LaYBi$_{2}$ (space group R-3m, No. 166), biaxially strained by +0.5% in the (10-10) plane; MACE-MPA-0 (machine-learned potential); atomic volume: 35 Å³ per atom